Simulation summary

Formula; Space group; Case; Functional; Calculated energy gap [eV]
orthorhombic C4H3F2N; Pbca; at 3 GPa; DD-RSH-CAM; 6.27